## Sc4Sb2GeP in P-3m1, #164
PBEsol results
lowest optical-branch frequency at the BZ center (negative for an imaginary mode): 75.58 cm⁻¹

## HgCu2GeSeTe3 in Cm, #8, -2.4% (001) biaxial strain
r²SCAN results
longest center-to-vertex distance in the Hg coordination polyhedron: 2.815 angstrom
perpendicular strain ε⊥ along the (001) normal: 3.033 %

## Mg6Pb2Se7S in Cm, #8
MS0 results
calculated band gap: 1.43 eV

## UGe3 in Pm-3m, #221
CHGNet 0.3.0 (machine-learned potential) results
aggregate compressional wave velocity VP: 3.302 km s⁻¹
isotropic aggregate VS: 1.525 km s⁻¹
elastic Debye temperature θD: 192.5 K